Computed values

hybrid DFT (HSE06) gives a neutral Ge interstitial in HfTiGe2O8 (Cm) (36-atom cell, from the pure elements) an energy of formation of 3.61 eV.